DFT results

When NbW2MoSe8 (Pmm2) (+2% uniaxial strain along [001], other dimensions held) is calculated with GFN1-xTB (tight binding) (remark: doubtful: the average over energy may be far from the value at the Fermi level itself, and can even change the other way), the N(E) within ~0.4 eV of EF is 0.300 states/eV per atom.